Simulation summary

NbNi3Al2 (P4/mmm) by DFT (r2SCAN) => minimum Ni–Al interatomic distance 2.44 Å, minimum Nb–Ni interatomic distance 2.72 Å
Ba3Au4Zn7 (C2/m) by DFT (r2SCAN) => nearest-neighbour Zn–Zn distance 2.52 Å, minimum Au–Zn interatomic distance 2.63 Å, minimum Ba–Au interatomic distance 3.19 Å
V2Pd8Cu (Immm) by DFT (r2SCAN) => minimum V–Pd interatomic distance 2.54 Å, minimum Pd–Cu interatomic distance 2.59 Å
Sr7NbSi2N9 (P2_1/m) by DFT (r2SCAN) => minimum Si–N interatomic distance 1.73 Å, minimum Nb–N interatomic distance 1.90 Å, minimum Sr–N interatomic distance 2.48 Å
Nb2MoAu (P4/mmm) by DFT (r2SCAN) => minimum Nb–Mo interatomic distance 2.76 Å, minimum Nb–Au interatomic distance 2.88 Å
KCaPmBr6 (P-31c) by r2SCAN+rVV10 => minimum Pm–Br interatomic distance 2.87 Å, minimum Ca–Br interatomic distance 2.88 Å, minimum K–Br interatomic distance 3.24 Å
Si(CN2)2 (Pn-3m) by DFT (r2SCAN) => minimum C–N interatomic distance 1.20 Å, minimum Si–N interatomic distance 1.68 Å
ScPtZn4 (P6/mmm) by DFT (r2SCAN) => nearest-neighbour Zn–Zn distance 2.49 Å, minimum Pt–Zn interatomic distance 2.82 Å, minimum Sc–Pt interatomic distance 2.83 Å
AgHgVO4 (C2) by DFT (r2SCAN) => minimum V–O interatomic distance 1.68 Å, minimum Hg–O interatomic distance 2.03 Å, minimum Ag–O interatomic distance 2.31 Å
Pd4InAl3 (R-3m) by DFT (r2SCAN) => minimum Pd–Al interatomic distance 2.54 Å, minimum Pd–In interatomic distance 2.75 Å
LaSc2Pd3 (P4/mmm) by DFT (r2SCAN) => minimum Sc–Pd interatomic distance 2.78 Å, minimum La–Pd interatomic distance 3.24 Å
CuNpCl5 (C2/c) by r2SCAN+rVV10 => minimum Cu–Cl interatomic distance 2.26 Å, minimum Np–Cl interatomic distance 2.59 Å
Zr2In9 (P-3m1) by DFT (r2SCAN) => nearest-neighbour In–In distance 3.08 Å, minimum Zr–In interatomic distance 3.10 Å
HfBi2 (I4/mcm) by r2SCAN+rVV10 => nearest-neighbour Bi–Bi distance 3.06 Å, nearest-neighbour Hf–Hf distance 3.08 Å
I2BrCl (Cmc2_1) by r2SCAN+rVV10 => minimum I–Cl interatomic distance 2.41 Å, minimum I–Br interatomic distance 2.74 Å
Ti6In2N (P-3m1) by DFT (r2SCAN) => minimum Ti–N interatomic distance 2.08 Å, minimum Ti–In interatomic distance 2.97 Å